[rev-vdW-DF2//r²SCAN+rVV10] bare W(110), reaction [C5HF6O2]* + Mo(CO)6 → [C5HF6O2]Mo(CO)5* + CO at a full inhibitor layer of hexafluoroacetylacetone (enol) (bound by Hhfac → C5HO2F6* + ½ H2; 2.0 per nm²), 1.48 nm² cell (remark: not checked against measurements): reaction energy (from the separated reactants to the adsorbed products) = -0.12 eV
[HSE06 hybrid DFT] wz-GaN with a cation-site B concentration of 4.17%, zero external stress, random alloy modelled by one Ga46B2N48 SQS, no domain walls (remark: the same calculation in r2SCAN+rVV10 missed its lab check): piezoelectric constant d33 = 2.4 pm/V, piezoelectric constant d31 = -1.2 pm/V, piezoelectric constant d15 = -2.6 pm/V, piezoelectric constant d33,f of a clamped film (along c) = 1.77 pm/V
[transition-state theory on ωB97M(2)//PBE0-D3(BJ)] gas-phase reaction BMe2(NiPr2) → BHMe2 + iPrN=CMe2 (remark: not checked against measurements): log10 of the high-pressure rate constant in s⁻¹ (200 °C) = -9.6, log10 of the high-pressure rate constant in s⁻¹ (300 °C) = -5.5, log10 of the high-pressure rate constant in s⁻¹ (400 °C) = -2.7
[B2GP-PLYP-D3(BJ)//ωB97X-D3(BJ)] dissociative ionization of gas-phase CoH(CO)3 by electron impact to give Co(CO)3⁺ + H + 2e⁻ (remark: not checked against measurements): thermochemical threshold energy at 0 K = 10.46 eV